With DFT (PBEsol), we obtain for the Al-In compound Al3In (I4/mmm, #139) a (ρλ)_ab of 5.348 10⁻¹⁶ Ω m², a ρλ figure of merit for c-axis transport of 5.085 10⁻¹⁶ Ω m² and an enthalpy of mixing ΔH_mix with respect to pure I4/mmm indium and I4/mmm aluminum of 136.6 meV/atom.

Calculations on P substituting for Si (next to 3 C) in CSi3 (R3m) (1 in 21) with PBE+D3 (remark: doubtful: it includes the strain energy of another functional's geometry) yield a substitutional energy of 1.01 eV.

Calculations on the (010) surface plane of Ta-W-Mo compound TaWMo2 (Cmm2, #35) (9.1 Å film) with r2SCAN+SOC (remark: doubtful: it includes the strain energy of another functional's geometry) yield a surface energy σ of 3.06 J m-2.

With HSE06 hybrid DFT, we obtain for the (110) surface of zinc-blende GaSb (F-43m) (11.0 Å film) a CBM depth below vacuum of 3.86 eV. As measured, the (110) surface of GaSb (F-43m) has an electron affinity of 4.06 eV (single crystal, (110) face, photoelectric threshold minus gap).